formula  space group  case  method  remark  result
3-layer WSe2 nanosheet with AbA BaB AbA interlayer registry  -  sites lettered from the bottom, anions in capitals  r2SCAN+rVV10  not checked against measurements  valence band maximum relative to the vacuum above (at Γ) -5.126 eV; share of the valence band maximum on layer 1 from the bottom 21 %; share of the valence band maximum on layer 2 from the bottom 58 %; share of the valence band maximum on layer 3 from the bottom 21 %; conduction band minimum relative to the vacuum above (at 0.53 of the way from Γ to K) -3.791 eV; share of the conduction band minimum on layer 1 from the bottom 25 %
originally adsorbate-free (101) facet of anatase TiO2 after an uptake of 1.7 HCl per nm²  -  removal of one surface atom as H2O(g), 1.16 nm² cell  RPBE//r2SCAN+rVV10  not checked against measurements; an upper bound  removal energy (at the easiest site found, with any ligands taken from the surface) 1.06 eV
ZnO (space group P63mc) with 2.08% Sb occupancy of the Zn sites (8.8×10²⁰ Sb atoms per cm³)  -  periodic array of neutral dopants, at the undoped r2SCAN lattice, site symmetry 3m, no spin-orbit coupling  HSE06 on r2SCAN geometries  this method missed its lab check; another form is close in energy, and other methods may prefer it  computed change in the band gap on doping (between the host-like band edges) 0.171 eV
Al3Sc  Pm-3m  H bound to the Al vacancy  PBEsol on rescaled r2SCAN geometries  not checked against measurements  log10 of the vacancies per host atom needed to trap half of the H (100 °C) -8.8; log10 of the vacancies per host atom needed to trap half of the H (400 °C) -5.1; log10 of the vacancies per host atom needed to trap half of the H (800 °C) -3.4
Ti5Ge3  P63/mcm  r2SCAN structure  PBEsol  -  ballistic conductance per area (across the (0001) plane) 0.383 ×10¹⁵ S/m²; ballistic conductance per area (across the (10-10) plane) 0.267 ×10¹⁵ S/m²; ballistic conductance per area (across the (11-20) plane) 0.268 ×10¹⁵ S/m²; ballistic conductance per area (across the (10-11) plane) 0.360 ×10¹⁵ S/m²
a free-standing (100) film of 5 cation layers cut from antipolar orthorhombic (Pbca) ZrO2  -  indexed on a 10.1 × 5.3 × 5.1 Å cell, bare  LDA on r2SCAN+rVV10 geometries  not checked against measurements; it may have no barrier to the lower form; only metastable  surface energy (mean of both faces) 2.12 J/m2; energy relative to the bulk monoclinic (P21/c) phase 734.1 meV per cation; magnitude of the difference between its faces' vacuum levels 0.05 eV
α-quartz SiO2  P3221  Os_{Si}, net spin 0 μB at charge 0 and 1 μB at charge -1, in a metastable form at charge -1  HSE06  the spin is unsure; a lower electronic state was found; the carrier changes its orbital on the way; from an extrapolated curve; such barriers missed their lab check, and real ones can be far lower  classical capture barrier from the configuration-coordinate curves (electron capture at charge 0) 0.06 eV
gas-phase dissociative electron attachment e⁻ + Cu(CNMe) → Cu⁻ + CNMe  -  CNMe: methyl isocyanide  CCSD(T)//ωB97X-D3(BJ)  not checked against measurements  thermochemical threshold energy at 0 K -0.39 eV